Computed values

HfO4Si (F-43m, no. 216) by PBEsol0 => computed direct band gap 7.111 eV
GeTe4Zr (Cmc2_1, no. 36), -3.6% strain along [001], no Poisson relaxation by r²SCAN+D3(BJ) => computed direct band gap 0.614 eV